First-principles data

Task: estimate the PBEsol result for In₂BN₂P in Imm2, no. 44.
Answer: calculated energy gap 0.0 eV

Task: estimate the MN15-L result for Mg6SSe2Te3 in Pm (-1.2% biaxial strain in the (100) plane).
Answer: calculated energy gap 2.4 eV

Q: What does HSE06 give for BaZrSe3 in Cmmm?
A: The calculated energy gap is 0.9 eV.

Q: What does MGGAC give for 4H-ZnS in P63mc (+0.8% uniaxial strain along [0001])?
A: The calculated energy gap is 3.3 eV.
When unstrained ZnS (4H, P63mc) is measured, the band gap is 3.85 eV.